Computed values

At the rev-vdW-DF2 level, β-Nb2N shows a shortest Nb-Nb distance of 3.037 Å, a shortest N-N distance of 3.059 Å and a shortest N-Nb distance of 2.156 Å.
At the rev-vdW-DF2 level, body-centered cubic Nb (remark: has imaginary modes) shows a shortest Nb-Nb distance of 2.851 Å.
At the rev-vdW-DF2 level, γ-Nb4N3 shows a shortest Nb-Nb distance of 3.047 Å, a shortest N-N distance of 3.077 Å and a shortest N-Nb distance of 2.157 Å.